Crystal & Method & Remark & Surface reaction energy ΔE, each adsorbate in its own cell [eV] \\
\hline
the reaction SiHBr* → SiH* + Br* on Si-terminated tetragonal MoSi2(112) & r²SCAN+rVV10//rev-vdW-DF2 & not checked against measurements; the surface itself rearranges & -0.40 \\